Formula	Space group	Theory	Magnetic moment [μB/atom]
orthorhombic Be3MgTe2Se2	Pmn21	r²SCAN+rVV10	0.0
trigonal TaSnMgS6	P312	r²SCAN	0.0
rhombohedral Rh3NiSbO8	R-3m	r²SCAN+U	0.0
tetragonal Zr2GePS2	P-4m2	r²SCAN	0.0